DFT results

1. a Si vacancy near the interface of nitrided SiO2 on the polar faces of 4H-SiC, 3.8 Å into the 4H-SiC from interface 2, the C face, (000-1), of 4H-SiC against nitrided SiO2, at a site bonded to 4 C: TASK (remark: one site in one model; shallow levels aren't counted; the defect moves or rebonds away from this site; its rebonding leaves an atom further out short of a bond) stable charge state at the VBM of 4H-SiC 2 e, stable charge q for a Fermi energy at the 4H-SiC conduction-band edge -3 e